DFT results

| compound | system | theory | remark | log10 of an upper bound on the high-pressure rate constant in s⁻¹ at 200 °C | log10 of an upper bound on the high-pressure rate constant in s⁻¹ at 300 °C | log10 of an upper bound on the high-pressure rate constant in s⁻¹ at 400 °C |
|---|---|---|---|---|---|---|
| the gas-phase reaction [Mg(nPr)2]2 → 2 Mg(nPr)2 | - | a collision-limit estimate on ωB97M(2)//PBE0-D3(BJ) | not checked against measurements | 7.9 | 10.1 | 11.6 |
| the gas-phase reaction InCl2(dmae) → InCl2 + dmae | dmae: 2-dimethylaminoethoxo | a collision-limit estimate on ωB97M-V//PBE0-D3(BJ) | not checked against measurements | -22.6 | -15.1 | -9.8 |
| gas-phase reaction Zn(dmae)2 → Zn(dmae) + dmae | dmae: 2-dimethylaminoethoxo | a collision-limit estimate on r2SCAN-D4//PBE0-D3(BJ) | not checked against measurements | -19.3 | -12.1 | -7.1 |
| gas-phase reaction SnMe3(OSiMe3) → SnMe3 + OSiMe3 | - | a collision-limit estimate on ωB97M(2)//PBE0-D3(BJ) | not checked against measurements | -28.3 | -20.0 | -14.1 |